Computed values

Formula  Space group  System  Theory  Remark  Emission FWHM at room temperature for electron capture in charge state +2 [eV]
cubic CdS  F-43m, No. 216  Ru_i center  HSE06  a lower state may be missing; this method missed its lab check on levels  0.36